DD-r²SCAN run on monoclinic HfO2 (space group P21/c), interstitial Ru, net spin 2 μB at charge +4 and 1 μB at charge +3 (remark: an unsure charge correction; the host also self-traps holes; such values missed their lab check) finished: vertical emission energy for recombination of a valence band hole with the defect in charge state +3 = 0.44 eV, E_opt (vertical), hole photoionization to the valence band from charge +4 = 2.38 eV